A neutral vacancy on the palladium sublattice in LaNiPdSb2 in P4/nmm (30-atom cell, from the pure elements) was studied in r2SCAN+rVV10, where its formation enthalpy equals 1.12 eV.
Within r2SCAN+SOC, a neutral vacancy on the lanthanum sublattice (site 4 of 4) in CaLa9Y2 in P4/mmm (24-atom cell, from the pure elements) (remark: doubtful: it includes the strain energy of another functional's geometry) is found to have a formation enthalpy of 1.45 eV.
A neutral vacancy on the copper sublattice (next to 8 Cu and 4 Pd) in Cu6PdRh in P4/mmm (32-atom cell, from the pure elements) was studied in HSE06 (remark: doubtful: it includes the strain energy of another functional's geometry), where its formation enthalpy equals 1.11 eV.
Within PET-OMat-S (machine-learned potential), a neutral vacancy on the tellurium sublattice (site 1 of 4) in MgS2Te2Zn3 in P3m1 (48-atom cell, from the pure elements) is found to have a formation enthalpy of 2.82 eV.
A neutral vacancy on the silver sublattice (site 4 of 7) in Ag14GeSn in Amm2 (32-atom cell, from the pure elements) was studied in r2SCAN, where its formation enthalpy equals 0.73 eV.
Within OFR2, a neutral O vacancy (next to 4 Mg and 2 Mn) in Mg6CrMnO8 in P4/mmm (32-atom cell, from the pure elements) (remark: doubtful: it includes the strain energy of another functional's geometry) is found to have a formation enthalpy of 5.61 eV.
A neutral vacancy on the selenium sublattice in Cd2S3SeZn2 in P2 (32-atom cell, from the pure elements) was studied in PBEsol, where its formation enthalpy equals 2.74 eV.
Within r2SCAN, a neutral vacancy on the tin sublattice (site 3 of 5) in Ni5ScSn5Zr4 in R3m (45-atom cell, from the pure elements) is found to have a formation enthalpy of 4.81 eV.